DFT results

NbMnCa2O6(1 -1 0) slab (space group P1) by DFT (r2SCAN) -> E_surf 1.18 J/m^2
VOF (space group P21/c) by r²SCAN+U -> calculated lowest direct bandgap 2.37 eV
PtLi2H6 (space group Fm-3m) by DFT (r2SCAN) -> formation energy from the elements -0.43 eV atom⁻¹
OsSbTe (space group Pbca) by r²SCAN+rVV10 -> formation energy from the elements -0.10 eV atom⁻¹
Sc3O5 (space group P-1) by DFT (r2SCAN) -> formation energy from the elements -3.50 eV atom⁻¹
AlMoYC (space group P21/m) by DFT (r2SCAN) -> magnetic moment per atom 0.00 μ_B/atom
RuBiSrO6 (space group P312) by hybrid DFT (HSE06) -> calculated lowest direct bandgap 2.29 eV, ρ_calc 6.14 g/cm³, formation energy with respect to competing phases 24 meV per atom
AsS2(1 0 -1) slab (space group P21) by r²SCAN+rVV10 -> ionisation energy 5.71 eV
TiSr2SiO6 (space group Fm-3m) by r²SCAN+rVV10 -> magnetic moment per atom 0.00 μ_B/atom
WNbS5 (space group P1) by r²SCAN+rVV10 -> formation energy from the elements -0.91 eV atom⁻¹
Be2Li3As2Cl(1 0 5) slab (space group I4/mmm) by DFT (r2SCAN) -> E_surf 0.48 J/m^2
Au2SnMoS6 (space group P1) by r²SCAN+rVV10 -> average volume per atom 23.0 Å³/atom
Ca3Ti3Cu4 (space group Pmma) by DFT (r2SCAN) -> average volume per atom 21.1 Å³/atom
ZnCu2O2 (space group Pca21) by DFT (r2SCAN) -> formation energy from the elements -0.90 eV atom⁻¹
BeB2O4 (space group Pna21) by DFT (r2SCAN) -> bulk modulus K 207 GPa
CrAuF3 (space group P4/mmm) by r²SCAN+U -> formation energy from the elements -1.76 eV atom⁻¹